First-principles data

With DFT-r2SCAN, we obtain for an O atom (bonded to 3 In and 1 Ga; 3.27 Å from the defect) at interstitial H (charge -1; as a hydroxyl; nearest metals Zn at 2.4 Å, In at 2.7 Å, Zn at 2.8 Å, In at 2.9 Å and In at 2.9 Å) in underdense amorphous InGaZnO4 of density 5.24 g/cm³ (remark: such values missed their lab check; a learned potential made the glass; it may ionize in a larger cell; metals trap two of the electrons, and in HSE06 such forms are almost never as stable as charge +1) a ¹⁷O quadrupolar coupling constant C_Q of 2.46 MHz and a quadrupole asymmetry parameter η of 0.42.